HSE06 on r2SCAN geometries predicts that a Ga atom (bonded to 4 O; 2.94 Å from the defect) at an O vacancy holding one H (charge -1; as H on metal; the missing O was bonded to 2 Ga and 1 Zn; nearest metals Ga at 1.4 Å, Zn at 1.8 Å, Ga at 2.2 Å, Ga at 3.1 Å and Ga at 3.2 Å) in a-Ga-Zn-O (cation ratio Ga:Zn = 2:1) (remark: such values missed their lab check; a learned potential made the glass; metals trap two of the electrons) has a ⁷¹Ga quadrupolar coupling constant C_Q of -9.6 MHz.
r²SCAN gives a Ga atom (bonded to 5 O; 3.78 Å from the defect) at an O vacancy holding one H (charge -1; as H on metal; the missing O was bonded to 1 In and 2 Ga; nearest metals Ga at 1.3 Å, Ga at 1.8 Å, In at 2.4 Å, Ga at 3.1 Å and Ga at 3.6 Å) in amorphous In-Ga oxide (In:Ga = 1:5) (remark: such values missed their lab check; a learned potential made the glass; the structure isn't a minimum in HSE06; it may ionize in a larger cell; metals trap two of the electrons, and in HSE06 such forms are almost never as stable as charge +1) a ⁷¹Ga quadrupolar coupling constant C_Q of 9.5 MHz and an electric field gradient asymmetry parameter of 0.71.
r²SCAN gives a Ga atom (neighbours O at 1.92, 1.93, 2.00 and 2.09 Å; H at 1.56 Å; nearest metal Ga at 2.92 Å; 1.56 Å from the defect) at an O vacancy with one H 3.0 Å away (charge -1; as H on metal; the missing O was bonded to 3 Ga; the metals nearest to the vacant site are Ga at 1.0 Å, Ga at 1.8 Å, Ga at 2.5 Å, Ga at 3.0 Å and Ga at 3.2 Å) in amorphous Ga2O3 (a-Ga2O3) (remark: such values missed their lab check; a learned potential made the glass; metals trap two of the electrons; includes a lasting rearrangement of the glass) a ⁷¹Ga quadrupolar coupling constant C_Q of -27.3 MHz and an electric field gradient asymmetry parameter of 0.12.
HSE06 on r2SCAN geometries predicts that a Ga atom (neighbours O at 1.83, 1.87 and 1.89 Å; H at 1.56 Å; nearest metal Ga at 3.01 Å; 1.56 Å from the defect) at an O vacancy with one H 3.9 Å away (charge +1; as H on metal; the missing O was bonded to 3 Ga; the metals nearest to the vacant site are Ga at 1.8 Å, Ga at 2.1 Å, Ga at 2.4 Å, Ga at 2.9 Å and Ga at 3.2 Å) in amorphous Ga-Zn oxide (Ga:Zn = 5:1) (remark: such values missed their lab check; a learned potential made the glass; the sign means little, as η is near 1) has a ⁷¹Ga quadrupolar coupling constant C_Q of -23.2 MHz and an electric field gradient asymmetry parameter of 0.93.
HSE06 on r2SCAN geometries gives a Ga atom (bonded to 4 O; 3.09 Å from the defect) at interstitial H (charge -1; as H on metal; nearest metals Ga at 1.7 Å, Zn at 1.8 Å, Ga at 2.8 Å, Ga at 3.0 Å and Ga at 3.1 Å) in amorphous In-Ga-Zn oxide (In:Ga:Zn = 1:4:1) (remark: such values missed their lab check; a learned potential made the glass; usually not the lowest form at this charge) a ⁷¹Ga quadrupolar coupling constant C_Q of 14.5 MHz.
HSE06 on r2SCAN geometries gives a Ga atom (bonded to 5 O; 2.66 Å from the defect) at an O vacancy holding one H (charge +1; as H on metal; the missing O was bonded to 2 Ga; nearest metals Ga at 1.8 Å, Ga at 2.0 Å, Ga at 2.7 Å, In at 3.3 Å and In at 3.6 Å) in a-In-Ga-O (cation ratio In:Ga = 1:2) (remark: such values missed their lab check; a learned potential made the glass) a ⁷¹Ga quadrupolar coupling constant C_Q of 16.9 MHz.